Simulation summary

With PBEsol on HSE06 geometries, we obtain for Al_Ga-F_i in wurtzite GaN (charge 0, spin 1/2, about Cs symmetry, nucleus: Ga with 4 N at 1.94 to 1.95 Å, 1.94 Å from the atom with the most spin, mean of 2 alike) (remark: this charge is never the stable one; the isotropic part lacks core polarization) a Fermi contact term for ⁶⁹Ga of -54.4 MHz and a b(⁶⁹Ga) (axial hf term, A∥ = a + 2b) of -0.80 MHz.
Calculations on a neutral In atom on Al's site in bare AlSb(110) surface (1.61 nm² cell) with RPBE//r²SCAN+rVV10 (remark: r2SCAN+rVV10 missed its lab check) yield a segregation energy from the sixth atomic layer to the top atomic layer, negative if favourable of -0.38 eV, a 6th-to-2nd-layer segregation energy, negative when segregation is favoured of -0.08 eV, a segregation energy, 6th atomic layer → 3rd atomic layer (negative = favourable) of -0.01 eV and a layer-6-to-layer-4 segregation energy, negative values favour segregation of -0.01 eV.
With RPBE on r²SCAN geometries, we obtain for Ga substituted at the Ta position in non-crystalline TaC (mean over sites) (remark: not checked against measurements; a learned potential made the glass) an energy of substitution with Ga and Ta chemical potentials taken from the bulk elements of 2.76 eV.
With r²SCAN+rVV10//rev-vdW-DF2, we obtain for the reaction Co(iPr-amd)2* → Co(CH3CH(CH3)NC(CH3)NC(CH3)CH3)(iPr-amd)* + H* on Co/Si-terminated CoSi(100) precovered with 1.9 N(CH3)2 per nm² (1.56 nm² cell, iPr-amd: N,N'-diisopropylacetamidinate) (remark: the same calculation in rev-vdW-DF2 missed its lab check on clean surfaces' barriers; the energy of spin polarization is rev-vdW-DF2's; close to its periodic image, so may depend on the cell's size; the barrier may be far too high, as the path may not begin at the reactant's lowest pose; the slab's lower magnetic state isn't used; may be off by tenths of an eV, from the treatment of spin; may be bound too weakly, as this method favours another spin) an ETS − EIS, with the adsorbed reactant as initial state of 1.96 eV.
With HSE06-D3(BJ)//r²SCAN+rVV10, we obtain for the ligand transfer F* + BBr3 → Br* + BFBr2, which hands Br to a top Li atom (originally bonded to 5 F) on LiF(100) (1.18 nm² cell) (remark: not checked against measurements) an adsorption energy of the unreacted molecule (negative = exothermic) of -1.18 eV, a net reaction energy including product desorption, relative to the separated reactants of -0.54 eV, a ΔE from separated reactants to adsorbed products, prior to desorption of -1.07 eV and an energy to desorb the gaseous product of 0.53 eV.
With LAK ΔSCF on r²SCAN geometries, we obtain for a Ga atom (neighbours O at 1.79, 1.84, 1.85 and 1.90 Å; nearest metal Ga at 3.08 Å; 2.46 Å from the defect) at interstitial H (charge +1; as a hydroxyl; nearest metals Ga at 2.4 Å, Ga at 2.5 Å, Zn at 2.8 Å, Zn at 2.8 Å and Ga at 3.0 Å) in amorphous Ga-Zn oxide (Ga:Zn = 1:1) (remark: not checked against measurements; a learned potential made the glass; without the cell's charged background, about 0.2 eV higher per unit of positive charge) a Ga 2p XPS binding energy shift vs. the mean over Ga atoms in the defect-free film of 0.26 eV.
Calculations on an Al atom (bonded to 4 O at 1.72 to 2.08 Å; 1.8 Å from the defect's centre; 1.6 Å into the amorphous Al2O3 from the interface) at an O vacancy (charge 0; 2.0 Å into the amorphous Al2O3 from the interface) in a stack of amorphous ZrO2 on amorphous Al2O3 with HSE06 ΔSCF (remark: atoms' shifts narrowly missed their lab check; one small model of the interface; the frozen core made Al's shifts 12% off in test molecules) yield a ΔEB(Al 2p) relative to the same atom in the defect-free system of -0.74 eV.
With TASK, we obtain for V_P near the Al2O3/InP(001) interface with In termination (8.0 Å into the InP from interface 1, the upper cation-terminated (001) face of InP against Al2O3, at a site bonded to 4 In) (remark: one site in one model; the same calculation in HSE06 missed its lab check) a +1/-1 trap level above the InP valence band edge of 0.76 eV.